formula; symmetry; system; method; lattice parameter along the a axis [angstrom]; unit-cell parameter c [angstrom]; density [g cm⁻³]; mean nearest-neighbour distance [angstrom]
Hf2SnPb3O9; P4/mmm; P = 1.5 GPa; r2SCAN; 4.102; 12.24; 10.00; 2.210